Ag₅Mg₅SrBa (space group Pmmm) by WC => ΔE_f -0.25 eV atom⁻¹
CrW₃ (space group Fm3̄m) by r2SCAN+rVV10 (remark: doubtful: it includes the strain energy of another functional's geometry) => ΔE_f 0.13 eV atom⁻¹
Ga₂InTe₃ (space group Cm), atomically thin sheet, 1L nanosheet by r2SCAN+D3(BJ) => ΔE_f -0.35 eV atom⁻¹
AlCo₂CrY₂ (space group C2/m) by PET-OMat-S (machine-learned potential) => ΔE_f -0.14 eV atom⁻¹